First-principles data

| compound | symmetry | method | ρ_calc [g cm⁻³] | E_hull (compound itself excluded from the hull) [meV per atom] | cohesive energy (E_coh) [eV/atom] | density of states at the Fermi level [per eV per atom] |
|---|---|---|---|---|---|---|
| Hf1 Si2 Th2 | P4/mbm, tetragonal | r²SCAN | 9.91 | 88 | 6.17 | 0.73 |